Simulation summary

2H-tungsten ditelluride, nanosheet, 2L; rev-vdW-DF2; ionization potential 4.83 eV
Bi2S3, sheet; PBE+D3(BJ); ionization potential 5.87 eV
(010)-oriented As1 Ga5 P4 surface in Cm, #8, thickness t = 3.9 Å; HSE06@PBE; ionization potential 5.94 eV
(11-20)-oriented Cd5 S1 Te4 surface in R3m, #160, thickness t = 4.5 Å; PBEsol; ionization potential 5.47 eV
chalcopyrite AgInS2 in I-42d, (110) surface, 4.1 Å film; PBEsol; ionization potential 6.07 eV
(001)-oriented silicon-I surface, 4.1-Å-thick slab passivated with hydrogen; AM05; ionization potential 5.56 eV
chromium silicon telluride, nanosheet; r²SCAN; ionization potential 5.25 eV
Ba2OS in P3m1, (11-20) surface, 4.6 Å film; PBE; ionization potential 3.78 eV
(11-20)-oriented Ge1 Si2 Sn1 surface in P3m1, #156, 4.1-Å-thick slab passivated with hydrogen; HSE06; ionization potential 5.90 eV
(110)-oriented tetragonal germanium disulfide surface in I-42d, #122, thickness t = 9.8 Å; MS2; ionization potential 6.88 eV
Mo1 Se1 Te1 in P-3m1, #164, nanosheet, 2L; PBEsol; ionization potential 5.53 eV
tin(IV) fluoride in I4/mmm, #139, nanosheet, 1 ML; PBE+D3(BJ); ionization potential 10.64 eV
zinc-blende GaSb in F-43m, (110) surface, 6.6 Å film; PBE+D3(BJ); ionization potential 4.60 eV [experimental value: ionisation energy 4.76 eV (single crystal, (110) face, photoelectric threshold)]
orthorhombic BaCl2 in Pnma, (001) surface, 4.7 Å film; r²SCAN; ionization potential 8.13 eV
diamond-cubic Ge in Fd-3m, (311) surface, 8.7 Å film, hydrogen-capped; PBE; ionization potential 4.80 eV
(110)-oriented zincblende SiGe surface in F-43m, #216, 5.9-Å-thick slab passivated with hydrogen; PBE; ionization potential 4.74 eV